First-principles data

wolframite-type scandium tantalate (P2/c), N_O defect by r²SCAN, against HSE06's band edges → peak of the defect's emission 2.39 eV, defect's classical barrier to capture 1.14 eV
tetragonal zinc orthostannate (Zn2SnO4) (P4_122) by DFT-r2SCAN → volume 11.6 Å³/atom